Computed values

compound & method & remark & vacancy-mediated migration barrier of substitutional Pd on Ir sites, as an Pd–vacancy pair [eV] \\
\hline
bulk diffusion of Pd in fcc Ir & r2SCAN meta-GGA & this method missed its lab check & 2.60 \\